Calculated properties

SevenNet-0 (machine-learned potential) run on Fe2CoNi in P-6m2 finished: average volume per atom = 11.3 Å^3/atom
PBEsol run on Gd2SeTe in R-3m finished: average volume per atom = 26.4 Å^3/atom